Computed values

Calculations on the gas-phase reaction Hf(CH3)2Cp2 + SiH(NH2)3 → HfH(CH3)2Cp + Si(NH2)3(cyclo[CHCHCHCHCH]) (second reactant: a molecular model of a hydride on nitride; surface modeled: silicon nitride) with ωB97X-D3(BJ) yield an interatomic distance R(Hf-H) of the newly created bond in the first product of 1.88 Å, a MBO of the newly formed Hf–H bond in product 1 of 0.96, a Hirshfeld charge q(Hf) in the first product of 0.61 e, a length of the newly formed Si–C bond in the second product of 1.91 Å, a Mayer bond order of the new Si-C bond in the second product of 0.92 and a Hirshfeld charge on Si in the second product of 0.45 e.

Calculations on the gas-phase reaction Hf(CH3O)3Cp + SiH(OSiH3)3 → HfH(CH3O)2Cp + Si(OCH3)(OSiH3)3 (second reactant: a molecular model of a hydride; surface modeled: silica) with ωB97X-D3(BJ) yield an interatomic distance R(Hf-H) of the newly created bond in the first product of 1.86 Å, a MBO of the newly formed Hf–H bond in product 1 of 0.96, a Hirshfeld charge q(Hf) in the first product of 0.62 e, a length of the newly formed Si–O bond in the second product of 1.62 Å, a Mayer bond order of the new Si-O bond in the second product of 1.24 and a Si Hirshfeld charge (reaction site, product 2) of 0.60 e.